Ag8Ge in I4/mmm by vdW-DF-cx → N(E) within ~0.4 eV of EF 0.269 states/eV per atom
Cu2HfRh2ScSi4 in C222, #21 by HSE06 → N(E) within ~0.4 eV of EF 0.414 states/eV per atom
Ta6Zn2AlIn3 in I4mm by PBEsol → N(E) within ~0.4 eV of EF 0.425 states/eV per atom
CaNbO3 in I4/mcm, #140 by PBEsol → N(E) within ~0.4 eV of EF 0.309 states/eV per atom
AgGaSrZn in Cm, #8 by vdW-DF2 → N(E) within ~0.4 eV of EF 0.545 states/eV per atom
Mn8SeTe7 in P3m1, on the lattice of Zn8SeTe7 by LDA → N(E) within ~0.4 eV of EF 0.735 states/eV per atom, degree of spin polarisation around EF -68.59 %, maximum local spin moment 4.730 μ_B
Au8MnSc2Ti in I4/mmm, #139 by v2-sregTM → N(E) within ~0.4 eV of EF 0.369 states/eV per atom, degree of spin polarisation around EF 5.37 %, maximum local spin moment 4.051 μ_B
tetragonal rutile O2V by r²SCAN → N(E) within ~0.4 eV of EF 0.462 states/eV per atom, degree of spin polarisation around EF 99.58 %, highest phonon frequency at q = 0 for the cell used in the calculation 644.7 cm-1, maximum local spin moment 0.960 μ_B
W2TiMoTe8 in Pmm2 by MS-B86bl → N(E) within ~0.4 eV of EF 0.448 states/eV per atom
Ge4Pb5Si3 in P3m1, #156, fixed Sn5Ge4Si3 cell by PBEsol → N(E) within ~0.4 eV of EF 0.301 states/eV per atom
GeHfMo in Pnma, #62, under biaxial strain of +4.5% in the (100) plane, other dimensions fixed by r²SCAN → N(E) within ~0.4 eV of EF 0.466 states/eV per atom, E(ε) − E(0) 81.75 meV atom⁻¹, average in-plane stress (tensile positive) 15.33 GPa
Ba2MgInAl6 in C222 by MS2 → N(E) within ~0.4 eV of EF 0.257 states/eV per atom
ordered Hf1.5Ti1.5In in C222, #21 by vdW-DF3-opt1 (remark: doubtful: the average over energy may be far from the value at the Fermi level itself, and can even change the other way) → N(E) within ~0.4 eV of EF 1.006 states/eV per atom
CdGa4In in I-4m2, #119 by vdW-DF-cx → N(E) within ~0.4 eV of EF 0.401 states/eV per atom
BaCu2Ga in C2/m, #12 by r²SCAN (remark: doubtful) → N(E) within ~0.4 eV of EF 0.571 states/eV per atom
BaPtSn in P-6m2 by MS-PBEl → N(E) within ~0.4 eV of EF 0.807 states/eV per atom